{"compound": "tetrataenite (NiFe)", "system": "(101) slab, 8.1 Å thick layer", "method": "DFT-PBEsol", "electronic DOS in a window of about ±0.2 eV centered on the Fermi energy [states/eV per atom]": 0.910, "spin polarization near the Fermi level [%]": -62.02, "largest on-site spin moment [Bohr magnetons]": 2.759}